First-principles data

compound  symmetry  case  method  remark  result
Sr2H3Br  P-3m1  -  DFT-PBEsol  doubtful: two programs disagree under PBEsol  calculated min. direct gap 1.922 eV
Cd2Al2Se3Te2  P-3m1  on the lattice of Mg2Al2Se3Te2  LDA+U  -  lowest zone-center optical phonon frequency (negative if imaginary) 28.65 1/cm
RaSSrTe  No. 160  uniaxial ε_[0001] = +3%, ε⊥ = 0  PET-MAD-S 1.6 (machine-learned potential)  -  strain energy Es 5.187 meV atom⁻¹; axial stress under uniaxial loading (tensile positive) 1.523 GPa
Pb2SiC3  P3m1  -  DFT-r2SCAN  -  density ρ 8.233 g/cm3; ⟨dNN⟩ 1.985 Å; lattice parameter a 3.520 Å; c 8.996 Å; mean separation ⟨d⟩ between carbon and its 4 closest neighbors 2.096 Å
Al2PSb  P-4m2  -2% biaxial strain in the (110) plane  GLLB-SC  -  calculated band gap 1.2 eV
Ba3Cd2Mg3Pd3Zn  No. 8  -  DFT-PBEsol  -  longitudinal wave velocity of the polycrystalline aggregate 3.252 km s⁻¹; transverse acoustic velocity vT in polycrystalline form 1.705 km s⁻¹; elastic Debye temperature θD 190.0 K
MnPd3  Pm-3m  on the lattice of MnNi3  DFT-r2SCAN  -  lowest zone-center optical phonon frequency (negative if imaginary) 239.1 1/cm
AlInN4Sc2  No. 166  -  DFT-PBEsol  -  harmonic average of the effective mass of holes over crystal directions 0.628 m0; Voigt–Reuss–Hill shear modulus 123.6 GPa; polycrystalline Young's modulus (Hill) 310.8 GPa; elastic stiffness constant C11 407.3 GPa; elastic stiffness constant C12 134.3 GPa